Simulation summary

amorphous InGaZnO_x (In/Ga/Zn molar ratio 3/2/1), O atom (neighbours Ga at 1.81 Å (which has 4 O), In at 2.11 Å (5 O), In at 2.16 Å (6 O)), quenched, defect-free, sample ID 3, 1 eV broadening applied, energy calibrant: measured ZnO peak / r²SCAN with half a core hole (remark: not checked against measurements; a learned potential made the glass) / σ_peak (O K-edge absorption, 1st of 3 peaks): 0.94 Mb / σ_peak (O K-edge, 2nd of 3 peaks): 1.09 Mb / σ_peak (O K-edge XAS, peak 3 of 3): 1.03 Mb
amorphous InGaZnO4 (cooled at 270 K/ps), mean spectrum of 8 random O atoms, defect-free, quenched sample 8, 1 eV broadening, energy scale calibrated to ZnO's measured peak / r²SCAN with a full core hole (remark: not checked against measurements; a learned potential made the glass) / σ_peak (O K-edge absorption, 1st of 2 peaks): 0.96 Mb / σ_peak (O K-edge, 2nd of 2 peaks): 0.78 Mb
amorphous InGaZnO_x (In/Ga/Zn molar ratio 1/1/2), O atom (neighbours Ga at 1.87 Å (which has 4 O), Zn at 2.00 Å (4 O), In at 2.04 Å (4 O); 2.48 Å from the defect) at an O vacancy (charge +2; the missing O was bonded to 1 In, 1 Ga and 1 Zn; nearest metals In at 2.2 Å, Ga at 2.3 Å, Zn at 2.4 Å, Zn at 3.2 Å and Zn at 3.3 Å), broadening width 1 eV, energies corrected to reproduce the experimental peak in ZnO / LAK with a full core hole on r²SCAN geometries (remark: not checked against measurements; a learned potential made the glass) / σ_peak (O K-edge absorption, 1st of 3 peaks): 0.39 Mb / σ_peak (O K-edge, 2nd of 3 peaks): 1.04 Mb / σ_peak (O K-edge XAS, peak 3 of 3): 0.42 Mb
amorphous InGaZnO_x (In/Ga/Zn molar ratio 10/1/1), O atom (neighbours Ga at 1.84 Å (which has 4 O), Zn at 2.07 Å (5 O), In at 2.14 Å (5 O)), quenched, defect-free, sample ID 5, 1 eV broadening applied, energy calibrant: measured ZnO peak / r²SCAN with half a core hole (remark: not checked against measurements; a learned potential made the glass) / σ_peak (O K-edge absorption, 1st of 3 peaks): 1.32 Mb / σ_peak (O K-edge, 2nd of 3 peaks): 1.01 Mb / σ_peak (O K-edge XAS, peak 3 of 3): 0.57 Mb
amorphous ternary oxide containing indium and zinc in a mole ratio of 1 to 2, O atom (neighbours Zn at 1.92 Å (which has 4 O), Zn at 1.98 Å (5 O), In at 2.07 Å (6 O)), quenched, defect-free, sample ID 3, 1 eV broadening applied, energy calibrant: measured ZnO peak / LAK with a full core hole on r²SCAN geometries (remark: not checked against measurements; a learned potential made the glass) / σ_peak (O K-edge absorption, 1st of 3 peaks): 1.22 Mb / σ_peak (O K-edge, 2nd of 3 peaks): 0.56 Mb / σ_peak (O K-edge XAS, peak 3 of 3): 0.48 Mb
amorphous InGaZnO_x (In/Ga/Zn molar ratio 2/1/3), O atom (neighbours Ga at 1.84 Å (which has 4 O), In at 2.01 Å (4 O), In at 2.31 Å (6 O)), quenched, defect-free, sample ID 6, 1 eV broadening applied, energy calibrant: measured ZnO peak / LAK with a full core hole on r²SCAN geometries (remark: not checked against measurements; a learned potential made the glass) / σ_peak (O K-edge absorption, 1st of 2 peaks): 0.93 Mb / σ_peak (O K-edge, 2nd of 2 peaks): 0.51 Mb
amorphous ternary oxide containing gallium and zinc in a mole ratio of 1 to 1, O atom (neighbours Ga at 1.88 Å (which has 4 O), Ga at 1.94 Å (4 O), Zn at 2.11 Å (4 O), Zn at 2.12 Å (4 O)), quenched, defect-free, sample ID 4, 1 eV broadening applied, energy calibrant: measured ZnO peak / r²SCAN with a full core hole (remark: not checked against measurements; a learned potential made the glass) / σ_peak (O K-edge absorption, 1st of 2 peaks): 1.31 Mb / σ_peak (O K-edge, 2nd of 2 peaks): 0.58 Mb
amorphous InGaZnO_x (In/Ga/Zn molar ratio 1/3/2), O atom (neighbours Ga at 1.82 Å (which has 4 O), Ga at 1.92 Å (4 O), Zn at 1.99 Å (4 O)), quenched, defect-free, sample ID 5, 1 eV broadening applied, energy calibrant: measured ZnO peak / r²SCAN with a full core hole (remark: not checked against measurements; a learned potential made the glass) / σ_peak (O K-edge absorption, 1st of 3 peaks): 1.11 Mb / σ_peak (O K-edge, 2nd of 3 peaks): 0.87 Mb / σ_peak (O K-edge XAS, peak 3 of 3): 0.57 Mb
amorphous ternary oxide containing gallium and zinc in a mole ratio of 1 to 2, O atom (neighbours Ga at 1.85 Å (which has 4 O), Zn at 1.92 Å (4 O), Zn at 1.94 Å (4 O)), quenched, defect-free, sample ID 1, 1 eV broadening applied, energy calibrant: measured ZnO peak / r²SCAN with a full core hole (remark: not checked against measurements; a learned potential made the glass) / σ_peak (O K-edge absorption, 1st of 5 peaks): 0.98 Mb / σ_peak (O K-edge, 2nd of 5 peaks): 0.88 Mb / σ_peak (O K-edge XAS, peak 3 of 5): 0.58 Mb / O K-edge absorption cross section at the 4th of 5 peaks: 0.55 Mb / O K-edge absorption cross section at the 5th of 5 peaks: 0.39 Mb
amorphous ternary oxide containing gallium and zinc in a mole ratio of 1 to 5, O atom (neighbours Zn at 1.91 Å (which has 4 O), Zn at 1.92 Å (4 O), Zn at 1.99 Å (5 O), Zn at 2.05 Å (4 O)), quenched, defect-free, sample ID 6, 1 eV broadening applied, energy calibrant: measured ZnO peak / r²SCAN with a full core hole (remark: not checked against measurements; a learned potential made the glass) / σ_peak (O K-edge absorption, 1st of 3 peaks): 0.95 Mb / σ_peak (O K-edge, 2nd of 3 peaks): 0.65 Mb / σ_peak (O K-edge XAS, peak 3 of 3): 0.51 Mb
amorphous ternary oxide containing indium and gallium in a mole ratio of 1 to 2, O atom (neighbours In at 2.11 Å (which has 5 O), Ga at 2.14 Å (5 O), In at 2.18 Å (6 O), In at 2.19 Å (5 O)), quenched, defect-free, sample ID 5, 1 eV broadening applied, energy calibrant: measured ZnO peak / LAK with a full core hole on r²SCAN geometries (remark: not checked against measurements; a learned potential made the glass) / σ_peak (O K-edge absorption, 1st of 4 peaks): 1.21 Mb / σ_peak (O K-edge, 2nd of 4 peaks): 0.77 Mb / σ_peak (O K-edge XAS, peak 3 of 4): 0.81 Mb / O K-edge absorption cross section at the 4th of 4 peaks: 0.36 Mb
amorphous ternary oxide containing gallium and zinc in a mole ratio of 5 to 1, O atom (neighbours Ga at 1.82 Å (which has 4 O), Ga at 1.84 Å (4 O), Ga at 1.98 Å (5 O)), quenched, defect-free, sample ID 1, 1 eV broadening applied, energy calibrant: measured ZnO peak / r²SCAN with a full core hole (remark: not checked against measurements; a learned potential made the glass) / σ_peak (O K-edge absorption, 1st of 4 peaks): 1.02 Mb / σ_peak (O K-edge, 2nd of 4 peaks): 0.94 Mb / σ_peak (O K-edge XAS, peak 3 of 4): 0.97 Mb / O K-edge absorption cross section at the 4th of 4 peaks: 0.78 Mb